When a (100)-oriented Sc4TiN4 surface (I4/m) (3.5 Å thick) is calculated with PBEsol+DMFT, the largest lasting moment of a d shell in the paramagnet is 1.984 μB and the largest instantaneous moment of a d shell is 2.262 μB.
When a (100)-oriented Ru2Si surface (C2/m) (9.7 Å thick) is calculated with PBEsol, the mean distance to the nearest neighbour is 2.389 Å, the distance between the film's outermost nuclei is 8.848 Å and the shortest distance between two atoms is 2.343 Å.
When a (100)-oriented RaMnSbF surface (P4/nmm) (6.7 Å thick) is calculated with HSE06 (remark: not the ground state; doubtful: it includes the strain energy of another functional's geometry), the surface energy is 0.84 J/m².
When YCu2O4 (C2/c) is calculated with PBEsol+DMFT (remark: doubtful: the cells may differ in a second way, such as a distortion that only some of them made, so their differences needn't come from the stated change), the largest lasting moment of a d shell in the paramagnet is 0.329 μB and the largest instantaneous moment of a d shell is 0.864 μB.